Zr2Fe3Ni (P63/mmc), neutral Ni vacancy, 36-atom cell / PBEsol+DMFT / largest paramagnetic-state d-shell local moment at long times 0.945 μ_B / largest equal-time local magnetic moment of any d shell 1.993 μ_B
MgCd4Te5 (magnesium cadmium telluride) (No. 160), S-on-Te substitution (S_Te) (site 5 of 5), 1-in-20 replacement / HISS / calculated largest spacing between adjacent energy levels near the Fermi level 1.969 eV / calculated E_gap (HOMO-LUMO) 1.969 eV